Computed values

Pb2SSe [Fd-3m] by GGA-PBE -> formation enthalpy -0.6 eV/atom
Mg3GaAs [Pm-3m] by PET-MAD-S 1.6 (machine-learned potential) -> incompressibility 38 GPa
pyrite-type MgTe2 [Pa-3], -1.5% (111) biaxial strain by HSE06@PBE -> theoretical smallest valence-to-conduction band gap at the same k-point 1.664 eV
ZrVC2 [C2/m] by PET-OMat-S (machine-learned potential) (remark: without LO-TO splitting) -> maximum zone-center phonon frequency (no LO-TO splitting) 723 cm^-1